{"compound": "Ru_6 cluster on α-cristobalite SiO₂(101) functionalized with Cl at 4.9 per nm²", "system": "lowest-lying isomer found, unreacted with the support", "method": "r2SCAN+rVV10", "remark": "this method missed its lab check; may include a change of the surface itself; rests on an intact structure that is metastable against reacting with the surface; the program warned about an electronic state", "binding energy per atom relative to isolated adatoms (positive = bound) [eV]": 2.66, "binding energy of one atom to the rest of the adsorbed cluster, relative to an isolated adatom (positive if bound) [eV]": 4.34, "energy per atom above the bulk-metal reference [eV]": 3.10, "cluster binding energy per atom with respect to atoms in vacuum (> 0 if bound) [eV]": 3.57, "energy cost of dividing into two surface-bound clusters with 4 and 2 atoms [eV]": 5.83, "energy cost of dividing into two surface-bound clusters with 3 and 3 atoms [eV]": 6.14}
{"compound": "c-BN", "system": "Si interstitial defect, most stable configuration on the diffusion path", "method": "DFT (r2SCAN)", "remark": "not checked against measurements", "lowest principal value of the force dipole tensor at defect charge q = 0 (positive when it dilates the crystal) [eV]": 25.7, "median of the three elastic dipole tensor eigenvalues for the defect with charge 0 (positive when the crystal tends to expand) [eV]": 39.2, "largest principal value of the elastic dipole tensor in charge state 0 (positive for lattice expansion) [eV]": 67.2}
{"compound": "bare Ta(110) slab", "system": "C atom (in C2H5N; bonded to 2 H and N, and to 2 Ta of the surface) of reacted SiMe2(NMe2)2 (split into C4H12NSi (on Ta), C2H5N (on Ta) and H (on Ta)), adsorption density 0.81 nm⁻²", "method": "PBEsol ΔSCF on r2SCAN+rVV10 geometries", "remark": "not checked against measurements; other products may be lower", "EB(C 1s) + Φ(adsorbate-free surface) − EB(C 1s, C bonded to 3 H and N in SiMe2(NMe2)2 gas) [eV]": -1.20}
{"compound": "cluster of 3 Ti atoms on adsorbate-free Ge(100) in the p(2×2) buckled-dimer reconstruction", "system": "lowest energy found, reactions with the surface allowed", "method": "r2SCAN+rVV10", "remark": "this method missed its lab check; an atom lies within the surface; it reacts with the surface, and a lower structure may well be missing", "energy per atom above the bulk-metal reference [eV]": -0.11, "cluster binding energy per atom with respect to atoms in vacuum (> 0 if bound) [eV]": 4.98}